Simulation summary

| Compound | Case | Method | Remark | Result |
|---|---|---|---|---|
| the aqueous cleavage of the Ta-O bond of TaO(OH)2-OTaO(OH)2 (a cluster model of Ta2O5) by H3PO4 | no further explicit waters, etchant at 1 mol/L, a path on which the metal first binds the new group | ωB97M-V/SMD//B3LYP-D4 | this method missed its lab check; the metal has fewer neighbors than in many solids, so may react far more easily than its film; the metal may hold too few waters; ωB97M-V's barriers on metals are below measured ones; forms with a further bridge, which can be much lower, were left out | gas-phase electronic contribution to ΔG‡ at 25 °C 66.6 kJ mol⁻¹; continuum solvation contribution to ΔG‡ at 25 °C -6.3 kJ mol⁻¹; ZPE correction to the activation free energy at 25 °C -0.2 kJ mol⁻¹; finite-temperature enthalpy correction to the Gibbs free energy barrier (without ZPVE) at 25 °C -4.7 kJ mol⁻¹; −TΔS contribution to ΔG‡ at 25 °C 9.5 kJ mol⁻¹ |
| clean Ta(110) surface | N atom (in H3N2; bonded to 2 H and N, and to Ta of the surface) of the adsorbed product of the step N2H4 → NHNH2* + H* (N2H4 dissociates at a bond to H), adsorption density 0.81 nm⁻² | PBEsol ΔSCF on r2SCAN+rVV10 geometries | the product may have lower forms | binding energy of the N 1s photoemission line (zero at the Fermi level, calibrated using one measured line) 400.50 eV |